Simulation summary

formula; space group; system; method; result
PdIBr; P21/c; -; HSE06+D3; calculated bandgap energy 1.91 eV
Na₁₆O₇; No. 225; gap: G0W0; the Bethe-Salpeter equation (on r²SCAN's bands, from G0W0's gap); calculated optical gap (first bright exciton, based on the G₀W₀ band gap) 1.74 eV